Computed values

GGA-PBEsol predicts that Zr5Pb3Te (P63/mcm) has a calculated density of 9.86 g cm⁻³ and an electronic density of states at the Fermi level N(E_F) of 0.34 per eV per atom. optB86b-vdW gives PbBi2Po4 (R-3m) a V/N of 36 A^3/atom.